Simulation summary

Calculations on the (110) surface of intermetallic IrCo2Ni2Al5 [P4mm, #99] (8.2 Å thick layer) with PBEsol yield a density of states within about 0.2 eV of the Fermi level of 0.498 states/eV per atom and a largest spin moment on one atom of 0.000 μB.